RuAlCl₆ in R-3m, no. 166, uniaxial [0001] strain of +2% by HSE06 (remark: not the ground state) → maximum spin magnetic moment on a single atom 0.875 Bohr magnetons
CaMnS₂O₈ in C2/m, no. 12 by LDA+U → maximum spin magnetic moment on a single atom 4.593 Bohr magnetons
hexagonal Gd₂O₃ in P-3m1, no. 164, (10-10) in-plane biaxial strain of -3.6%, no out-of-plane cell relaxation by PBEsol+SOC → maximum spin magnetic moment on a single atom 6.729 Bohr magnetons, largest absolute orbital contribution to an atom's magnetic moment 0.015 Bohr magnetons
Co₂P₂O₇ in C2/m, no. 12 by optB88-vdW+U+SOC → maximum spin magnetic moment on a single atom 2.759 Bohr magnetons, largest absolute orbital contribution to an atom's magnetic moment 0.182 Bohr magnetons
KCe₂FeO₆ in R-3, no. 148 by PBEsol (remark: doubtful) → maximum spin magnetic moment on a single atom 3.628 Bohr magnetons
2H-VTe₂ by r2SCAN+rVV10 → maximum spin magnetic moment on a single atom 1.235 Bohr magnetons
CoTaO₃ in R-3, no. 148, lattice fixed to that of CoVO₃ by r2SCAN → maximum spin magnetic moment on a single atom 1.941 Bohr magnetons
Cs₂MoCl₄Br₂ in I4/mmm, no. 139 by HISS → maximum spin magnetic moment on a single atom 1.554 Bohr magnetons
ilmenite NiTiO₃ in R-3, no. 148 by r2SCAN (remark: not the ground state) → maximum spin magnetic moment on a single atom 1.656 Bohr magnetons [measured: ordered moment 2.25 μB (ilmenite, for Ni)]
AgMnO₂ in C2/m, no. 12, (100) in-plane biaxial strain of +2%, no out-of-plane cell relaxation by r2SCAN (remark: not the ground state) → maximum spin magnetic moment on a single atom 3.511 Bohr magnetons, elastic strain energy 11.84 meV per atom, average in-plane stress (tensile positive) 7.241 GPa
Ce₂O₂Se in P-3m1, no. 164 by r2SCAN (remark: doubtful: the cell isn't fully relaxed) → maximum spin magnetic moment on a single atom 0.948 Bohr magnetons
PbSc2RuO6 in R3, -1% biaxial strain in the (0001) plane by HSE06 → maximum spin magnetic moment on a single atom 1.323 Bohr magnetons, elastic strain energy 2.172 meV per atom, average in-plane stress (tensile positive) -2.775 GPa